Computed values

## ordered K0.2Na0.8Cl (R-3m)
r2SCAN results
energy offset between the first and second valence bands: 0.00 eV

## LaAuSn (F-43m)
r2SCAN results
energy offset between the first and second valence bands: 0.00 eV

## C8H18N4O4 (P21/c)
r2SCAN+rVV10 results
energy offset between the first and second valence bands: 0.00 eV

## Cs5P2I (I4/mcm)
r2SCAN+rVV10 results
energy offset between the first and second valence bands: 0.00 eV

## ordered Na0.5Li0.5NbSe2 (P-3m1)
r2SCAN results
energy offset between the first and second valence bands: 0.52 eV

## NaAgO (I4/mmm)
r2SCAN results
energy offset between the first and second valence bands: 0.17 eV

## Cs4AgAuP2 (C2/m)
r2SCAN+rVV10 results
energy offset between the first and second valence bands: 0.66 eV

## Li2CeSc2Se6 (C2/m)
r2SCAN results
energy offset between the first and second valence bands: 0.01 eV

## K2NaScCl6 (P21/c)
r2SCAN+rVV10 results
energy offset between the first and second valence bands: 0.00 eV

## C10H6N2S2 (C2/c)
r2SCAN+rVV10 results
energy offset between the first and second valence bands: 0.25 eV

## RbTl3Br6 (P21/c)
r2SCAN+rVV10 results
energy offset between the first and second valence bands: 0.00 eV

## LiBa3SbO6 (R-3c)
r2SCAN results
energy offset between the first and second valence bands: 0.00 eV